According to PBEsol, Y2Ni2BiSb [No. 160] (remark: doubtful: the gap is so narrow that the bands may be inverted) has a hole mass (harmonic mean over directions) of 0.230 m_e.
At the PBE level, Sr2ZrRuO6 [No. 12] (-2.4% uniaxial strain along [001]) shows a calculated band gap of 0.00 eV.